{"formula": "gas-phase dissociative ionization e⁻ + Hf(CH2Ph)Cl3 → Hf(CH2Ph)Cl2 + Cl⁺ + 2 e⁻", "xc": "B2GP-PLYP-D3(BJ)//ωB97X-D3(BJ)", "remark": "not checked against measurements", "E_th (thermochemical, 0 K) [eV]": 18.04}
{"formula": "gas-phase electron-impact dissociative ionization MoBr(CO)₃ + e⁻ → CO⁺ + MoBr(CO)₂ + 2e⁻", "xc": "CCSD(T)//ωB97X-D3(BJ)", "remark": "not checked against measurements; a ground state's spin is unsure", "E_th (thermochemical, 0 K) [eV]": 15.86}
{"formula": "gas-phase DEA channel HfF₃(OH) + e⁻ → HfF₃⁻ + OH", "xc": "r²SCAN-D4//ωB97X-D3(BJ)", "remark": "not checked against measurements", "E_th (thermochemical, 0 K) [eV]": 4.64}
{"formula": "gas-phase dissociative ionization e⁻ + Ta(NtBu)(NMe2)3 → Ta(NtBu)(NMe2)2⁺ + NMe2 + 2 e⁻", "xc": "B2GP-PLYP-D3(BJ)//ωB97X-D3(BJ)", "remark": "not checked against measurements", "E_th (thermochemical, 0 K) [eV]": 9.79}
{"formula": "gas-phase ion-pair formation e⁻ + SiF3(dmp) → SiF3⁻ + dmp⁺ (rearranged) + e⁻", "case": "dmp: 3-dimethylaminopropyl", "xc": "B2GP-PLYP-D3(BJ)//ωB97X-D3(BJ)", "remark": "not checked against measurements", "E_th (thermochemical, 0 K) [eV]": 6.91}
{"formula": "process e⁻ + BCl(NH₃) → B(NH₃)⁻ + Cl (DEA, gas phase, product anion as loosely associated fragments)", "xc": "ωB97M-V//ωB97X-D3(BJ)", "remark": "not checked against measurements", "E_th (thermochemical, 0 K) [eV]": 1.25}
{"formula": "gas-phase dissociative ionization e⁻ + c-Si6H12 → H11Si6⁺ (SMILES [SiH]1[SiH2][SiH2][SiH2][SiH2][SiH2]1) + H + 2 e⁻", "case": "parent molecule: cyclohexasilane", "xc": "ωB97M-V//ωB97X-D3(BJ)", "remark": "not checked against measurements", "E_th (thermochemical, 0 K) [eV]": 10.04}
{"formula": "gas-phase electron collision with CH₃CF=CH₂ that yields a singly charged atomic hydrogen cation, neutral CH₂CFCH₂ and 2 free electrons", "case": "parent molecule: 2-fluoropropene", "xc": "r²SCAN-D4//ωB97X-D3(BJ)", "E_th (thermochemical, 0 K) [eV]": 17.13}
{"formula": "AlCl₂(OH₂) + Cl⁻ channel of DEA to gaseous AlCl₃(OH₂)", "xc": "r²SCAN-D4//ωB97X-D3(BJ)", "remark": "not checked against measurements", "E_th (thermochemical, 0 K) [eV]": 1.57}
{"formula": "gas-phase reaction e + YO(OH) → Y(OH) + O⁺ + 2e", "xc": "ωB97M-V//ωB97X-D3(BJ)", "remark": "not checked against measurements", "E_th (thermochemical, 0 K) [eV]": 19.78}
{"formula": "SiHFBr + Br⁻ channel of DEA to gaseous SiHFBr₂", "xc": "PBE0-D3(BJ)//ωB97X-D3(BJ)", "remark": "not checked against measurements", "E_th (thermochemical, 0 K) [eV]": 0.72}
{"formula": "electron-impact fragmentation of GeH₃(NH₂) gas into the positive ion GeH₃⁺ and the negative ion NH₂⁻", "xc": "CCSD(T)//ωB97X-D3(BJ)", "remark": "not checked against measurements", "E_th (thermochemical, 0 K) [eV]": 10.81}
{"formula": "the gas-phase dissociative ionization e⁻ + Mo(CO)(PF3) → Mo(CO) + PF3⁺ + 2 e⁻", "xc": "r²SCAN-D4//ωB97X-D3(BJ)", "remark": "not checked against measurements; a ground state's spin is unsure", "E_th (thermochemical, 0 K) [eV]": 12.66}
{"formula": "reaction SnS₂(g) + e⁻ → SnS⁺(g) + S(g) + 2e⁻", "xc": "ωB97M-V//ωB97X-D3(BJ)", "remark": "not checked against measurements", "E_th (thermochemical, 0 K) [eV]": 11.43}
{"formula": "the gas-phase dissociative ionization e⁻ + Rh(CO)(PMe3) → Rh(CO)⁺ + PMe3 + 2 e⁻", "xc": "PBE0-D3(BJ)//ωB97X-D3(BJ)", "remark": "not checked against measurements", "E_th (thermochemical, 0 K) [eV]": 9.66}
{"formula": "the gas-phase ion-pair formation e⁻ + BH(NEtMe) → B(NEtMe)⁺ + H⁻ + e⁻", "xc": "B2GP-PLYP-D3(BJ)//ωB97X-D3(BJ)", "remark": "not checked against measurements", "E_th (thermochemical, 0 K) [eV]": 10.46}
{"formula": "gas-phase dissociative ionization e⁻ + HfCp2 → HfCp⁺ + Cp + 2 e⁻", "xc": "ωB97M-V//ωB97X-D3(BJ)", "remark": "not checked against measurements; a ground state's spin is unsure; spin-contaminated", "E_th (thermochemical, 0 K) [eV]": 10.48}
{"formula": "the gas-phase dissociative ionization e⁻ + LaOCl → LaO⁺ + Cl + 2 e⁻", "xc": "CCSD(T)//ωB97X-D3(BJ)", "remark": "not checked against measurements", "E_th (thermochemical, 0 K) [eV]": 10.03}
{"formula": "the gas-phase dissociative electron attachment e⁻ + WFCl2 → WFCl + Cl⁻", "xc": "ωB97M-V//ωB97X-D3(BJ)", "remark": "not checked against measurements; includes a large, rough spin-orbit shift; a ground state's spin is unsure", "E_th (thermochemical, 0 K) [eV]": 0.48}
{"formula": "reaction HfF₂(g) + e⁻ → HfF⁺(g) + F(g) + 2e⁻", "xc": "PBE0-D3(BJ)//ωB97X-D3(BJ)", "remark": "not checked against measurements; the spin-orbit correction may lower a closed shell slightly too much", "E_th (thermochemical, 0 K) [eV]": 13.70}
{"formula": "gas-phase dissociative ionization e⁻ + InMe2(AsH3) → InMe(AsH3)⁺ + CH3 + 2 e⁻", "xc": "ωB97M-V//ωB97X-D3(BJ)", "remark": "not checked against measurements", "E_th (thermochemical, 0 K) [eV]": 8.10}
{"formula": "the gas-phase dissociative ionization e⁻ + BH2(OMe) → BH(OMe) + H⁺ + 2 e⁻", "xc": "PBE0-D3(BJ)//ωB97X-D3(BJ)", "remark": "not checked against measurements", "E_th (thermochemical, 0 K) [eV]": 17.89}
{"formula": "electron-impact fragmentation of YCl₂(SH) gas into the positive ion YCl₂⁺ and the negative ion SH⁻", "xc": "B2GP-PLYP-D3(BJ)//ωB97X-D3(BJ)", "remark": "not checked against measurements", "E_th (thermochemical, 0 K) [eV]": 8.42}
{"formula": "gas-phase dissociative electron attachment e⁻ + Ru(PhEt)(chd) → Ru(chd)⁻ + PhEt", "case": "PhEt: ethylbenzene, chd: 1,3-cyclohexadiene", "xc": "r²SCAN-D4//ωB97X-D3(BJ)", "remark": "not checked against measurements", "E_th (thermochemical, 0 K) [eV]": 2.72}
{"formula": "gas-phase ion-pair dissociation e⁻ + RuF(CO)₂ → Ru(CO)₂⁺ + F⁻ + e⁻", "xc": "B2GP-PLYP-D3(BJ)//ωB97X-D3(BJ)", "remark": "not checked against measurements", "E_th (thermochemical, 0 K) [eV]": 9.04}
{"formula": "the gas-phase ion-pair formation e⁻ + Ga(SiH3) → Ga⁺ + SiH3⁻ + e⁻", "xc": "B2GP-PLYP-D3(BJ)//ωB97X-D3(BJ)", "remark": "not checked against measurements", "E_th (thermochemical, 0 K) [eV]": 6.96}
{"formula": "the gas-phase dissociative ionization e⁻ + SiClBr2I → SiClBrI⁺ + Br + 2 e⁻", "xc": "B2GP-PLYP-D3(BJ)//ωB97X-D3(BJ)", "remark": "not checked against measurements", "E_th (thermochemical, 0 K) [eV]": 11.18}
{"formula": "the gas-phase dissociative electron attachment e⁻ + CFClI → CFCl⁻ + I", "xc": "CCSD(T)//ωB97X-D3(BJ)", "remark": "not checked against measurements", "E_th (thermochemical, 0 K) [eV]": 0.15}
{"formula": "reaction ZrHF₂(g) + e⁻ → ZrHF⁺(g) + F(g) + 2e⁻", "xc": "PBE0-D3(BJ)//ωB97X-D3(BJ)", "remark": "not checked against measurements", "E_th (thermochemical, 0 K) [eV]": 13.84}
{"formula": "electron-induced fragmentation of a free Mo(NH₃) molecule into a singly charged molybdenum cation, neutral NH₃ and 2 outgoing electrons", "xc": "ωB97M-V//ωB97X-D3(BJ)", "remark": "not checked against measurements; a ground state's spin is unsure", "E_th (thermochemical, 0 K) [eV]": 7.12}
{"formula": "GaF₂ + Br⁻ channel of DEA to gaseous GaF₂Br", "xc": "ωB97M-V//ωB97X-D3(BJ)", "remark": "not checked against measurements", "E_th (thermochemical, 0 K) [eV]": 0.23}
{"formula": "the gas-phase ion-pair formation e⁻ + IrH2 → IrH⁺ + H⁻ + e⁻", "xc": "CCSD(T)//ωB97X-D3(BJ)", "remark": "not checked against measurements", "E_th (thermochemical, 0 K) [eV]": 11.12}